formula, case, method, remark, result
non-crystalline In-Ga oxide of metal composition In:Ga = 2:1, "In atom (bonded to 5 O at 2.04 to 2.29 Å), defect-free, quenched sample 5", LAK on r²SCAN geometries, "such values missed their lab check, which had only other elements; a learned potential made the glass", quadrupole coupling C_Q of ¹¹⁵In 240 MHz
amorphous In-Ga-Zn-O (In:Ga:Zn = 2:1:3), "In atom (bonded to 6 O; 3.38 Å from the defect) at an O vacancy holding two H (charge +2; as one H on metal and a hydroxyl; the missing O was bonded to 3 In and 1 Zn; nearest metals In at 2.0 Å, Zn at 2.3 Å, In at 2.4 Å, In at 2.8 Å and Zn at 2.8 Å)", LAK on r²SCAN geometries, "such values missed their lab check, which had only other elements; a learned potential made the glass", quadrupole coupling C_Q of ¹¹⁵In -230 MHz
non-crystalline In-Zn oxide of metal composition In:Zn = 2:1, "In atom (with a share of the trapped electrons; neighbours O at 2.19, 2.20, 2.21 and 2.21 Å; nearest metal Zn at 2.62 Å; 3.95 Å from the defect) at interstitial H (charge -1; as a hydroxyl; nearest metals Zn at 2.5 Å, In at 2.6 Å, In at 2.6 Å, Zn at 2.7 Å and In at 2.9 Å)", HSE06 on r²SCAN geometries, "such values missed their lab check, which had only other elements; a learned potential made the glass; it may ionize in a larger cell; metals trap two of the electrons, and in HSE06 such forms are almost never as stable as charge +1; includes a lasting rearrangement of the glass", quadrupole coupling C_Q of ¹¹⁵In -113 MHz; field-gradient asymmetry η 0.29
amorphous In-Ga-Zn oxide (In:Ga:Zn = 2:1:1), "In atom (bonded to 5 O at 2.10 to 2.18 Å), defect-free, quenched sample 8", LAK on r²SCAN geometries, "such values missed their lab check, which had only other elements; a learned potential made the glass", quadrupole coupling C_Q of ¹¹⁵In 221 MHz
amorphous In-Ga-Zn-O (In:Ga:Zn = 3:1:1), "In atom (bonded to 5 O and 1 H; to 5 O without the defect; 1.87 Å from the defect) at interstitial H (charge -1; as H on metal; nearest metals Zn at 1.6 Å, In at 1.9 Å, In at 2.3 Å, Zn at 3.0 Å and Zn at 3.5 Å)", HSE06 on r²SCAN geometries, "such values missed their lab check, which had only other elements; a learned potential made the glass; usually not the lowest form at this charge", quadrupole coupling C_Q of ¹¹⁵In -121 MHz
amorphous In-Ga-Zn-O (In:Ga:Zn = 10:1:1), "In atom (bonded to 4 O and 1 H; to 5 O without the defect; 2.00 Å from the defect) at an O vacancy holding one H (charge +1; as H on metal; the missing O was bonded to 3 In and 1 Zn; nearest metals In at 2.2 Å, In at 2.3 Å, Zn at 2.7 Å, In at 2.7 Å and Zn at 3.6 Å)", HSE06 on r²SCAN geometries, "such values missed their lab check, which had only other elements; a learned potential made the glass", quadrupole coupling C_Q of ¹¹⁵In 150 MHz
non-crystalline In-Ga oxide of metal composition In:Ga = 1:5, "In atom (bonded to 5 O at 2.08 to 2.34 Å), defect-free, quenched sample 6", LAK on r²SCAN geometries, "such values missed their lab check, which had only other elements; a learned potential made the glass", quadrupole coupling C_Q of ¹¹⁵In -190 MHz
amorphous In-Ga-Zn-O (In:Ga:Zn = 3:2:1), "In atom (with a share of the trapped electrons; neighbours O at 2.11, 2.13 and 2.18 Å; nearest metal In at 2.88 Å; 3.01 Å from the defect) at interstitial H (charge -1; as a hydroxyl; nearest metals Ga at 2.6 Å, In at 2.7 Å, In at 2.8 Å, In at 3.0 Å and In at 3.4 Å)", DFT-r2SCAN, "such values missed their lab check, which had only other elements; a learned potential made the glass; it may ionize in a larger cell; metals trap two of the electrons, and in HSE06 such forms are almost never as stable as charge +1", quadrupole coupling C_Q of ¹¹⁵In 158 MHz; field-gradient asymmetry η 0.32
amorphous In2O3, "In atom (bonded to 6 O at 2.05 to 2.25 Å), defect-free, quenched sample 7", LAK on r²SCAN geometries, "such values missed their lab check, which had only other elements; a learned potential made the glass", quadrupole coupling C_Q of ¹¹⁵In 147 MHz
non-crystalline In-Ga oxide of metal composition In:Ga = 3:1, "In atom (bonded to 6 O at 2.03 to 2.51 Å), defect-free, quenched sample 7", LAK on r²SCAN geometries, "such values missed their lab check, which had only other elements; a learned potential made the glass; the sign means little, as η is near 1", quadrupole coupling C_Q of ¹¹⁵In -343 MHz
amorphous In-Ga-Zn-O (In:Ga:Zn = 2:3:1), "In atom (bonded to 6 O; 3.88 Å from the defect) at an O vacancy (charge +2; the missing O was bonded to 2 In, 1 Ga and 1 Zn; nearest metals In at 2.3 Å, Zn at 2.3 Å, In at 2.9 Å, Ga at 2.9 Å and Ga at 3.4 Å)", LAK on r²SCAN geometries, "such values missed their lab check, which had only other elements; a learned potential made the glass", quadrupole coupling C_Q of ¹¹⁵In -145 MHz
non-crystalline In-Ga oxide of metal composition In:Ga = 1:1, "In atom (bonded to 5 O; 3.23 Å from the defect) at an O vacancy (charge 0; the missing O was bonded to 3 In and 1 Ga; nearest metals Ga at 1.6 Å, In at 2.1 Å, In at 2.3 Å, In at 2.6 Å and In at 3.2 Å)", DFT-r2SCAN, "such values missed their lab check, which had only other elements; a learned potential made the glass", quadrupole coupling C_Q of ¹¹⁵In 192 MHz; field-gradient asymmetry η 0.47